Simulation summary

| Crystal | Symmetry | Case | Method | Remark | Work function [eV] |
|---|---|---|---|---|---|
| Be2Ru | P63/mmc | (10-10) surface, 3.7 Å film | DFT-HSE06 | - | 4.61 |
| Co5Ga4Al | P4/mmm | (101) surface, 8.3 Å film | DFT-PBEsol | - | 4.17 |
| Ti5ZnSb2 | I4/mcm | (100)-oriented surface, 10.4-Å-thick slab | DFT-r2SCAN | - | 4.24 |
| CaScNi2Al4 | Amm2 | (010)-oriented surface, 8.0-Å-thick slab | DFT-r2SCAN | - | 4.02 |
| Mg2PdSn2 | I41/amd | (001) surface, 4.9 Å film | HISS | doubtful | 4.05 |
| VTeSe4 | C2/m | sheet, 2 layers | rVV10 | - | 5.52 |
| LaAgZn2 | Pnma | (001)-oriented surface, 15.3-Å-thick slab | DFT-r2SCAN | - | 2.80 |
| SnTe5 | P2/m | (100) surface, 11.0 Å film | DFT-HSE06 | - | 5.39 |